Calculated properties

According to rev-vdW-DF2, the reaction Ir(C2H4)2(acac)* → Ir(CH3C(O)CC(CH3)O)(C2H4)2* + H* on Ir(211) (acac: acetylacetonate) (remark: this method puts whole depositions too far uphill) has a Δ_rE for separately adsorbed species of -1.66 eV.

According to r2SCAN+rVV10, SiH3(NiPr2) adsorbed at the bare (100) facet of TiN (not dissociated, surface concentration 0.86E14 cm-2) has a total Bader charge summed over the adsorbate atoms, net of nuclear charge of 0.08 e and a work function change upon adsorption of -0.12 eV.